Computed values

DFT-PBEsol run on Hf2Sc9Zr [Immm] finished: polycrystalline longitudinal elastic wave velocity vl = 4.578 km s⁻¹, aggregate shear-wave velocity VS = 2.485 km s⁻¹, Debye temperature from elastic constants = 291.7 K
DFT-PBEsol run on Ti6Fe4ZnIn [I4/mmm] finished: polycrystalline longitudinal elastic wave velocity vl = 6.089 km s⁻¹, aggregate shear-wave velocity VS = 3.217 km s⁻¹, Debye temperature from elastic constants = 445.6 K
PET-MAD-S 1.6 (machine-learned potential) run on CdNaP [F-43m] finished: polycrystalline longitudinal elastic wave velocity vl = 4.576 km s⁻¹, aggregate shear-wave velocity VS = 2.687 km s⁻¹, Debye temperature from elastic constants = 318.9 K
MACE-MPA-0 (machine-learned potential) run on Co8N [Fm-3m] finished: polycrystalline longitudinal elastic wave velocity vl = 6.045 km s⁻¹, aggregate shear-wave velocity VS = 3.375 km s⁻¹, Debye temperature from elastic constants = 513.6 K
PET-OMat-S (machine-learned potential) run on Al2PtTi [Fm-3m] finished: polycrystalline longitudinal elastic wave velocity vl = 4.854 km s⁻¹, aggregate shear-wave velocity VS = 2.238 km s⁻¹, Debye temperature from elastic constants = 303.1 K
DFT-r2SCAN run on Ac3H3Li2NaSb3 [R3] finished: polycrystalline longitudinal elastic wave velocity vl = 3.856 km s⁻¹, aggregate shear-wave velocity VS = 2.301 km s⁻¹, Debye temperature from elastic constants = 270.3 K
DFT-HSE06 run on MoSi2Ti3 [Fmm2] finished: polycrystalline longitudinal elastic wave velocity vl = 7.987 km s⁻¹, aggregate shear-wave velocity VS = 4.795 km s⁻¹, Debye temperature from elastic constants = 642.0 K
MACE-MPA-0+D3(BJ) (machine-learned potential) run on LiNbOsPb [F-43m] finished: polycrystalline longitudinal elastic wave velocity vl = 4.458 km s⁻¹, aggregate shear-wave velocity VS = 1.953 km s⁻¹, Debye temperature from elastic constants = 259.6 K
DFT-r2SCAN run on BeCdGe2P4 [I-4] finished: polycrystalline longitudinal elastic wave velocity vl = 6.083 km s⁻¹, aggregate shear-wave velocity VS = 3.557 km s⁻¹, Debye temperature from elastic constants = 433.4 K
DFT-PBEsol run on BiBr2CdCl4In [C2] finished: polycrystalline longitudinal elastic wave velocity vl = 2.389 km s⁻¹, aggregate shear-wave velocity VS = 1.122 km s⁻¹, Debye temperature from elastic constants = 118.3 K
DFT-PBEsol run on AgCuSe3Si [P21] finished: polycrystalline longitudinal elastic wave velocity vl = 4.173 km s⁻¹, aggregate shear-wave velocity VS = 1.998 km s⁻¹, Debye temperature from elastic constants = 238.6 K
SevenNet-l3i5 (machine-learned potential) run on GaGeIr [F-43m] finished: polycrystalline longitudinal elastic wave velocity vl = 3.847 km s⁻¹, aggregate shear-wave velocity VS = 0.897 km s⁻¹, Debye temperature from elastic constants = 117.5 K